At the r²SCAN+rVV10 level, the 99Ru Mössbauer spectrum of C₁₀H₉BrRu in P2₁/m, #11 shows an isomer shift at Ru nuclei with respect to a metallic Ru absorber of -0.60 mm/s, an eQV_zz(Ru) of 0.94 mm/s, a main component Vzz of the EFG tensor at Ru of 12.2 ×10²¹ V/m² and an EFG asymmetry parameter η at the Ru site of 0.04.

According to r2SCAN, ordered Cu₄Te₀.₅S₂.₅ in F4̄3m, #216 has a mean Bader atomic volume of copper of 13.3 Å³, a mean Bader atomic volume of tellurium of 33.2 Å³ and a mean Bader atomic volume of sulfur of 20.2 Å³.

At the r2SCAN level, the 121Sb Mössbauer spectrum of Ba2TbSbO6 in Fm-3m shows a chemical isomer shift of antimony with respect to InSb of 8.39 mm/s and an eQV_zz(Sb) of 0.00 mm/s.

At the r2SCAN level, Ti₂Fe₃Al in P4/mmm, #123 shows a g(EF) of 0.72 per eV per atom.

At the r2SCAN level, V₆PdAl in Pm3̄, #200 shows a R at λ = 450 nm of 60 %, a R at λ = 550 nm of 63 %, a R at λ = 633 nm of 65 % and a R at λ = 650 nm of 65 %.

At the r2SCAN level, Sr₂Ru₂GeSi in P4mm, #99 shows a computed bandgap energy of 0.00 eV.

At the r2SCAN level, MgRh₃In₂ in P3̄m1, #164 shows a main component Vzz of the EFG tensor at Mg of -0.02 ×10²¹ V/m², a main component Vzz of the EFG tensor at In of 0.10 ×10²¹ V/m², an EFG asymmetry parameter η at the In site of 0.00, an absolute value of the nuclear quadrupole coupling constant of indium of 1.77 MHz and a highest NQR transition frequency for In of 0.296 MHz.

According to r²SCAN shifted to the HSE06 gap, KNaTeF₆ in P312, #149 has an index of refraction at 589 nm for light polarized perpendicular to the c-axis of 1.56 and a c-axis refractive index at 589 nm of 1.54.

At the r²SCAN+U+rVV10 shifted to the HSE06 gap level, Mg₅FeCl₁₂ in C2/m, #12 shows a direct absorption onset at α = 1 μm⁻¹ of 5.28 eV, a computed optical absorption onset relative to Eg of 1.52 eV, a direct absorption onset at α = 10 μm⁻¹ of 7.28 eV, a direct optical absorption coefficient α at λ = 589 nm of 0.00 per μm and an ideal solar cell efficiency η (thickness L = 0.5 μm, direct absorption) of 0.0 %.

At the r2SCAN level, Ni₃ZnB in P6₃/mmc, #194 shows a dNN(Ni–B) of 1.94 Å and a dNN(Ni–Zn) of 2.57 Å.

At the r2SCAN level, V₄Mo₃Sn in P4/mmm, #123 (remark: metallic, and in good metals electrons carry most of the heat) shows a bulk modulus divided by modulus of rigidity of 2.53, a longitudinal speed of sound of 6.19 km/s, a vt of 3.15 km/s, an average speed of sound of 3.53 km/s, a Debye temp. of 426 K and a minimum lattice thermal conductivity κ_min of 1.1 W m⁻¹ K⁻¹.

According to r²SCAN+rVV10, K4PbSi2Se6 in C2 has a convex hull distance ΔE_hull of 0.0 meV/atom, a cohesive energy Ec of 3.60 eV atom⁻¹, a theoretical density of 3.90 g/cm^3 and a heat of formation with spin-orbit effects included of -1.068 eV atom⁻¹.

According to r2SCAN, PtCu₂Au in P4/mmm, #123 has a mean Bader atomic volume of platinum of 17.2 Å³, a mean Bader atomic volume of copper of 10.5 Å³ and a mean Bader atomic volume of gold of 17.6 Å³.

At the r2SCAN level, RbCOF₃ in P2₁/c, #14 shows an electron effective mass along a direction 3° from the reciprocal axis c* of 0.56 m0, an electron effective mass along the b axis of 0.57 m0 and an effective mass of electrons at an angle of 3° to the crystallographic a axis of 0.60 m0.

According to r²SCAN+rVV10, BiAuS₂ in P1, #1 has an average electron effective mass of 0.37 m0.

According to r2SCAN, Ag₄AuZn₄ in I4/mmm, #139 has a closest Zn–Zn contact distance of 2.69 Å, a dNN(Ag–Zn) of 2.73 Å and a dNN(Au–Zn) of 2.79 Å.